DFT results

Within r2SCAN with the gap of HSE06, with independent particles, VBa2O4 [P21/c] is found to have an optical constant k of the film at 365 nm of 0.05 and a film n at 365 nm of 2.03.

Mo2FeBi3O12 [C2/c] was studied in r2SCAN+U with the gap of HSE06, with independent particles, where its optical constant k of the film at 365 nm equals 0.02 and its film n at 365 nm equals 2.74.

Within r2SCAN with the gap of HSE06, with independent particles, Sn2Te5 [C2/m] is found to have an optical constant k of the film at 365 nm of 3.13 and a film n at 365 nm of 2.68.

Within r2SCAN+rVV10, with independent particles, antifluorite Ag2Te [Fm-3m] is found to have an optical constant k of the film at 365 nm of 1.81 and a film n at 365 nm of 3.37.

Within r2SCAN+U with the gap of HSE06, with independent particles, orthorhombic CoLa2O4 is found to have an optical constant k of the film at 365 nm of 0.01 and a film n at 365 nm of 2.35.

AlLa5Te4 [I4/m] was studied in r2SCAN, with independent particles, where its optical constant k of the film at 365 nm equals 1.07 and its film n at 365 nm equals 2.73.

Within r2SCAN, with independent particles, In3La2Ca [P4/mmm] is found to have an optical constant k of the film at 365 nm of 2.64 and a film n at 365 nm of 1.64.

OsNb2B2 [P4/mnc] was studied in r2SCAN, with independent particles, where its optical constant k of the film at 365 nm equals 2.87 and its film n at 365 nm equals 3.45.

SrRh2 [Fd-3m] was studied in r2SCAN, with independent particles, where its optical constant k of the film at 365 nm equals 2.43 and its film n at 365 nm equals 1.85.

Ca2Pb3Bi3 [Pmmm] was studied in r2SCAN, with independent particles, where its optical constant k of the film at 365 nm equals 2.83 and its film n at 365 nm equals 1.29.

Within r2SCAN with the gap of HSE06, with independent particles, perovskite ZrCaS3 [Pnma] is found to have an optical constant k of the film at 365 nm of 1.49 and a film n at 365 nm of 3.60.

Heusler ScPd2In [Fm-3m] was studied in r2SCAN, with independent particles, where its optical constant k of the film at 365 nm equals 2.15 and its film n at 365 nm equals 2.93.